Simulation summary

PBEsol+DMFT predicts that the point defect Ga_Al (site 2 of 2) in tetragonal iron aluminum germanide Fe4Al3Ge (P4/mmm, No. 123) (1 in 12) has a largest lasting moment of a d shell in the paramagnet of 0.543 μB and a largest instantaneous moment of a d shell of 1.715 μB.
PBEsol+DMFT predicts that rock-salt titanium nitride has a largest lasting moment of a d shell in the paramagnet of 0.082 μB and a largest instantaneous moment of a d shell of 1.427 μB.
PBEsol+DMFT predicts that the (001) face of monoclinic hafnium nickel telluride HfNi2Te3 (C2/m, No. 12) (14.2 Å film) has a largest lasting moment of a d shell in the paramagnet of 0.309 μB, a largest instantaneous moment of a d shell of 1.017 μB and a mass enhancement of the quasiparticles of 1.732.
PBEsol+DMFT predicts that RuAlO4 (P21/c) has a largest lasting moment of a d shell in the paramagnet of 2.222 μB and a largest instantaneous moment of a d shell of 2.577 μB.
PBEsol+DMFT predicts that the (100) surface of TiAgIn (C2/m) (7.1 Å film) has a largest lasting moment of a d shell in the paramagnet of 0.878 μB, a largest instantaneous moment of a d shell of 1.847 μB and a mass enhancement of the quasiparticles of 1.806.
PBEsol+DMFT gives the point defect Nb_Se in monoclinic CuSeO4 (copper selenate) (C2/c, No. 15) (1 in 6) a largest lasting moment of a d shell in the paramagnet of 0.853 μB and a largest instantaneous moment of a d shell of 0.940 μB.
PBEsol+DMFT gives Ti3VC2N2 (C2/m) a largest lasting moment of a d shell in the paramagnet of 0.514 μB, a largest instantaneous moment of a d shell of 1.805 μB and a mass enhancement of the quasiparticles of 1.384.
PBEsol+DMFT predicts that the (010) face of monoclinic gallium vanadium oxide Ga2V2O7 (C2/m, No. 12) (4.3 Å film) has a largest lasting moment of a d shell in the paramagnet of 0.806 μB, a largest instantaneous moment of a d shell of 1.603 μB and a mass enhancement of the quasiparticles of 2.532.
PBEsol+DMFT gives the point defect Fe_Ni in cubic nickel zinc germanide Ni2Zn3Ge (Fd-3m, No. 227) (1 in 8) a largest lasting moment of a d shell in the paramagnet of 0.625 μB and a largest instantaneous moment of a d shell of 1.764 μB.
PBEsol+DMFT gives the point defect Al_Ga (site 3 of 3) in monoclinic Fe-Ir-Ga compound FeIr6Ga5 (C2/m, No. 12) (1 in 10) a largest lasting moment of a d shell in the paramagnet of 2.826 μB and a largest instantaneous moment of a d shell of 2.960 μB.
PBEsol+DMFT gives L12 TiCo3 a largest lasting moment of a d shell in the paramagnet of 0.370 μB and a largest instantaneous moment of a d shell of 1.616 μB.
PBEsol+DMFT gives a (100)-oriented film of Fe-Ir-Rh compound FeIr2Rh (about 8 Å thick ({110} on the underlying tetragonal axes)) a largest lasting moment of a d shell in the paramagnet of 2.597 μB and a largest instantaneous moment of a d shell of 2.823 μB.
PBEsol+DMFT gives the point defect Hg_Al in cubic Mn-Co-Al compound Mn2CoAl (F-43m, No. 216) (1 in 8) a largest lasting moment of a d shell in the paramagnet of 3.288 μB and a largest instantaneous moment of a d shell of 3.509 μB.
PBEsol+DMFT predicts that the (11-20) face of hexagonal Co-Cu-Sn compound CoCuSn2 (P-6m2, No. 187) (4.0 Å film) has a largest lasting moment of a d shell in the paramagnet of 0.392 μB, a largest instantaneous moment of a d shell of 1.432 μB and a mass enhancement of the quasiparticles of 1.512.
PBEsol+DMFT gives NiWO4 (P2/c) a largest lasting moment of a d shell in the paramagnet of 1.811 μB and a largest instantaneous moment of a d shell of 1.869 μB.
PBEsol+DMFT gives the (100) surface of TiFePt2 (I4/mmm) (7.7 Å film) a largest lasting moment of a d shell in the paramagnet of 2.795 μB and a largest instantaneous moment of a d shell of 2.917 μB.
PBEsol+DMFT predicts that the point defect Ta_Ti in tetragonal Ti-Nb-Mn compound Ti2NbMn3 (P4/mmm, No. 123) (1 in 8) has a largest lasting moment of a d shell in the paramagnet of 0.913 μB and a largest instantaneous moment of a d shell of 2.199 μB.
PBEsol+DMFT gives monoclinic lithium lead niobium oxide Li11PbNb4O16 (P2, No. 3) a largest lasting moment of a d shell in the paramagnet of 0.823 μB and a largest instantaneous moment of a d shell of 1.502 μB.
PBEsol+DMFT gives the point defect v_N^{×} (site 2 of 5) in triclinic C2 N5 V2 Zr5 (P1, No. 1) (28-atom cell) (remark: doubtful: the cells may differ in a second way, such as a distortion that only some of them made, so their differences needn't come from the stated change) a largest lasting moment of a d shell in the paramagnet of 0.362 μB and a largest instantaneous moment of a d shell of 1.848 μB.
PBEsol+DMFT gives the point defect Ni_Co^{×} in tetragonal strontium cobalt nickel phosphide SrCoNiP2 (I-4m2, No. 119) (25-atom cell) a largest lasting moment of a d shell in the paramagnet of 0.278 μB and a largest instantaneous moment of a d shell of 1.408 μB.
PBEsol+DMFT predicts that the (010) face of orthorhombic Co-Pt-Ni compound Co2Pt6Ni (Fmmm, No. 69) (5.6 Å film) has a largest lasting moment of a d shell in the paramagnet of 1.696 μB and a largest instantaneous moment of a d shell of 1.983 μB.
PBEsol+DMFT predicts that the point defect Fe_S in orthorhombic InS (indium monosulfide) (Pnnm, No. 58) (1 in 16) has a largest lasting moment of a d shell in the paramagnet of 2.781 μB and a largest instantaneous moment of a d shell of 2.920 μB.
PBEsol+DMFT gives tetragonal Pt-Ni compound Pt5Ni3 (P4/mmm, No. 123) a largest lasting moment of a d shell in the paramagnet of 0.350 μB and a largest instantaneous moment of a d shell of 1.068 μB.
PBEsol+DMFT predicts that NiSiO3 (C2/c) has a largest lasting moment of a d shell in the paramagnet of 1.894 μB and a largest instantaneous moment of a d shell of 1.922 μB.